crystal, system, theory, remark, indium-115 quadrupolar coupling C_Q [MHz]
InGaZnO4 (amorphous), "In atom (bonded to 6 O; 2.78 Å from the defect) at interstitial H (charge -1; as H on metal; nearest metals Zn at 1.7 Å, Zn at 1.7 Å, Ga at 2.2 Å, In at 2.8 Å and In at 3.0 Å)", LAK on r²SCAN geometries, "such values missed their lab check, which had only other elements; a learned potential made the glass; usually not the lowest form at this charge", 171